Simulation summary

## reaction Hf(NH2)Cp2Cl2* → Hf(HCl)Cp2(NH)Cl* on Hf/N-terminated HfN(100)
RPBE//rev-vdW-DF2 results
remark: an adsorbate's ring lies on the surface, and has nearly left its metal; the path's real top is probably higher; only an estimate, as no saddle converged
activation barrier from the adsorbed reactant: 2.61 eV

## elementary step Si3H8* → SiH3SiH2SiH2* + H* on the Co/Si-terminated CoSi(100) surface precovered by 3.2 Me-amd nm⁻², 1.56 nm² cell, Me-amd: N,N'-dimethylacetamidinate
optB88-vdW//rev-vdW-DF2 results
remark: the same calculation in rev-vdW-DF2 missed its lab check on clean surfaces' barriers; it may split as it lands; the layer has a lower arrangement that the search missed
activation barrier from the adsorbed reactant: 0.55 eV

## reaction Zr(cyclo[C(CH2)CHCHCHCH])(MeCp)* → Zr(MeCp)* + cyclo[C(CH2)CHCHCHCH]* on Al-terminated D023-ZrAl3(110)
RPBE//rev-vdW-DF2 results
remark: only an estimate, as no saddle converged
activation barrier from the adsorbed reactant: 0.53 eV

## reaction Mo(C6H6)2* → Mo(cyclo[CCHCHCHCHCH])(C6H6)* + H* on Si-terminated tetragonal MoSi2(112) precovered with 4.8 H per nm², surface cell area 1.65 nm²
optB88-vdW//rev-vdW-DF2 results
remark: the same calculation in rev-vdW-DF2 missed its lab check on clean surfaces' barriers; the surface itself rearranges
activation barrier from the adsorbed reactant: 1.30 eV

## Al3Ta(110) surface reaction Al(CH3)2Cl* → Al(CH3)2* + Cl* (Al-terminated slab, 17.2 at./nm² of preadsorbed Al), surface cell area 1.4 nm²
RPBE//rev-vdW-DF2 results
activation barrier from the adsorbed reactant: 0.26 eV
reverse activation barrier from the separately adsorbed products: 0.20 eV
energy of the transition state relative to the gas-phase reactant: 0.08 eV

## H2O* → OH* + H* step on an Ru(10-15) slab with 1.2 chd per nm² already adsorbed, 1.69 nm² cell, chd: 1,3-cyclohexadiene
optB88-vdW//rev-vdW-DF2 results
remark: the same calculation in rev-vdW-DF2 missed its lab check on clean surfaces' barriers
activation barrier from the adsorbed reactant: 0.62 eV
reverse activation barrier from the separately adsorbed products: 1.44 eV

## the reaction RuF5* → RuF4* + F* on Al-terminated RuAl(100) precovered with 11.2 F per nm², 1.07 nm² cell
optB88-vdW//rev-vdW-DF2 results
remark: the same calculation in rev-vdW-DF2 missed its lab check on clean surfaces' barriers; the surface itself rearranges; the layer rearranges into a higher form than its reference, and a lower one may exist
activation barrier from the adsorbed reactant: 0.66 eV
reverse activation barrier from the separately adsorbed products: 2.02 eV
energy of the transition state less that on the clean surface, both relative to the gas: 3.72 eV

## the reaction Rh(CH2CHCHCH2)(Cp)* → Rh(cyclo[CCHCHCHCH])(CH2CHCHCH2)* + H* on Rh(211) precovered with 1.7 (Cp) per nm², 1.78 nm² cell
r²SCAN+rVV10//rev-vdW-DF2 results
remark: the same calculation in rev-vdW-DF2 missed its lab check on clean surfaces' barriers; the layer rearranges into a higher form than its reference, and a lower one may exist; the search may have missed a lower arrangement of the layer; the slab's lower magnetic state isn't used
activation barrier from the adsorbed reactant: 0.45 eV
energy of the transition state relative to the gas-phase reactant: -2.87 eV
energy of the transition state less that on the clean surface, both relative to the gas: 1.00 eV

## reaction Hdmap* → dmap* + H* on Al-terminated Ni2Al3(10-11), Hdmap: 1-dimethylamino-2-propanol, dmap: 1-dimethylamino-2-propoxide
r²SCAN+rVV10//rev-vdW-DF2 results
remark: the same calculation in rev-vdW-DF2 missed its lab check
activation barrier from the adsorbed reactant: 0.29 eV
energy of the transition state relative to the gas-phase reactant: -1.19 eV

## reaction Cu(hfac)(cod)* → Cu(cyclo[CCH2CH2CHCHCH2CH2CH])(hfac)* + H* on Al-terminated θ-CuAl2(001) precovered with 15.9 Al per nm², 1.83 nm² cell, cod: 1,5-cyclooctadiene, hfac: hexafluoroacetylacetonate
rev-vdW-DF2 results
remark: this method missed its lab check on clean surfaces' barriers; the surface itself rearranges
activation barrier from the adsorbed reactant: 1.59 eV
energy of the transition state relative to the gas-phase reactant: -1.32 eV

## Ti(C6H6)* → Ti* + C6H6* on the N/Ti-terminated (100) surface of TiN
r²SCAN+rVV10//rev-vdW-DF2 results
remark: the same calculation in rev-vdW-DF2 missed its lab check; the top lies below the separated reactants or products
activation barrier from the adsorbed reactant: 1.86 eV

## reaction Al(C2H5)2(EtCp)* → Al(C2H5)(EtCp)* + C2H5* on Al/Co-terminated CoAl(110)
RPBE//rev-vdW-DF2 results
remark: an adsorbate's ring lies on the surface, and has nearly left its metal
activation barrier from the adsorbed reactant: 0.04 eV

## reaction Ti(N(CH3)2)2Cl2* → Ti(CH3NCH2)(N(CH3)2)Cl2* + H* on Si/Ti-terminated C54-TiSi2(131) (axes a < b < c)
optB88-vdW//rev-vdW-DF2 results
remark: the same calculation in rev-vdW-DF2 missed its lab check; the barrier may be too low, as DFT didn't follow the whole path; it probably has a faster way to split
activation barrier from the adsorbed reactant: 1.02 eV
energy of the transition state relative to the gas-phase reactant: -2.31 eV

## the reaction Ir(CO)3* → Ir(CO)2* + CO* on Ir(100)
RPBE//rev-vdW-DF2 results
activation barrier from the adsorbed reactant: 0.02 eV

## Si2H6* splitting into 2 SiH3* on Si-terminated NbSi2(10-12) precovered with 13.7 Si per nm², surface cell area 1.53 nm²
optB88-vdW//rev-vdW-DF2 results
remark: the same calculation in rev-vdW-DF2 missed its lab check on clean surfaces' barriers; the layer has a lower arrangement that the search missed
activation barrier from the adsorbed reactant: 1.05 eV
reverse activation barrier from the separately adsorbed products: 2.12 eV
energy of the transition state relative to the gas-phase reactant: 0.51 eV

## the reaction AlH3(N(CH3)3)* → AlH3* + N(CH3)3* on Mo(110) precovered with 2.9 (CH3)3CN per nm², 1.75 nm² cell
optB88-vdW//rev-vdW-DF2 results
remark: the same calculation in rev-vdW-DF2 missed its lab check on clean surfaces' barriers; it may split as it lands; only an estimate, as no saddle converged
activation barrier from the adsorbed reactant: 1.26 eV

## the reaction SiClI2* → SiI2* + Cl* on Ni/Si-terminated NiSi(010) (axes b < a < c)
RPBE//rev-vdW-DF2 results
activation barrier from the adsorbed reactant: 0.38 eV

## reaction SiH3CH3* → CH3* + SiH3* on Si-terminated MnP-type RhSi(011) (axes b < a < c) precovered with 8.8 Cl per nm², surface cell area 1.58 nm²
optB88-vdW//rev-vdW-DF2 results
remark: the same calculation in rev-vdW-DF2 missed its lab check on clean surfaces' barriers; a pose with a barely broken bond is lower; an adsorbed state may be short-lived; the saddle has no imaginary mode on a rigid slab
activation barrier from the adsorbed reactant: 1.06 eV

## bond scission of adsorbed CH3NC(CH2)N that gives CH2CN* and CH3N* on the Al-terminated (100) surface of NiAl
RPBE//rev-vdW-DF2 results
activation barrier from the adsorbed reactant: 1.14 eV

## reaction HCl* → Cl* + H* on Ni-terminated δ-Ni2Si(100) (axes b < a < c) precovered with 5.7 Cl per nm², surface cell area 1.05 nm²
r²SCAN+rVV10//rev-vdW-DF2 results
remark: the same calculation in rev-vdW-DF2 missed its lab check on clean surfaces' barriers; an adsorbed state may be short-lived
activation barrier from the adsorbed reactant: 0.34 eV

## bond cleavage in HCN* forming CH* + N* on Si-terminated tetragonal WSi2(112) after preadsorption of 12.1 N atoms nm⁻², surface cell area 1.24 nm²
r²SCAN+rVV10//rev-vdW-DF2 results
remark: the same calculation in rev-vdW-DF2 missed its lab check on clean surfaces' barriers; the surface itself rearranges; the layer rearranges into a lower form than its reference; the layer has a lower arrangement that the search missed; the barrier may be too high, as the path starts above the reactants' lowest state; the saddle has no imaginary mode on a rigid slab; counts from the reactant's rearranged layer; the top may be too high, as its layer is in a higher form than the reactant's; may include a further rebuilding of the surface; a lower path, on which other bonds change too, may exist; the barrier may be too low, as DFT didn't follow the whole path
activation barrier from the adsorbed reactant: 1.96 eV

## reaction Hf(N(CH3)2)2(Cp)* → Hf(N(CH3)2)2* + (Cp)* on Si-terminated HfSi(210) (axes b < c < a)
r²SCAN+rVV10//rev-vdW-DF2 results
remark: the same calculation in rev-vdW-DF2 missed its lab check; DFT didn't follow the whole path
activation barrier from the adsorbed reactant: 1.60 eV

## reaction Ta((CH3)3CN)(HN(CH3)2)(N(CH3)2)(NH2)* → Ta((CH3)3CN)(N(CH3)2)(NH2)* + HN(CH3)2* on N-terminated ε-TaN(10-11)
rev-vdW-DF2 results
remark: this method missed its lab check
activation barrier from the adsorbed reactant: 0.62 eV

## reaction SiH3N(CH3)2* → N(CH3)2* + SiH3* on Si-terminated IrSi(011) (axes b < a < c) precovered with 19.1 Ir per nm², surface cell area 1.57 nm²
rev-vdW-DF2 results
remark: this method missed its lab check on clean surfaces' barriers; it may split as it lands; only an estimate, as no saddle converged; a reactant or product has no intact minimum; further bonds break past the saddle
activation barrier from the adsorbed reactant: 0.09 eV